First-principles data

Task: estimate the GLLB-SC result for chalcopyrite silver aluminum disulfide in I-42d (+3% shear strain between [110] and [001]).
Answer: electron effective mass 0.25 mₑ

Task: estimate the r²SCAN result for KAlSe₂ in I4/mcm (-1.2% biaxial strain in the (001) plane).
Answer: electron effective mass 0.24 mₑ

Q: What does r²SCAN+D4 give for CSe2 in P42/mnm (at 2 GPa)?
A: The electron effective mass is 0.72 mₑ.

Q: What does r²SCAN+D4 give for C₃H₁₂GaN in R3m (remark: doubtful)?
A: The electron effective mass is 2.10 mₑ.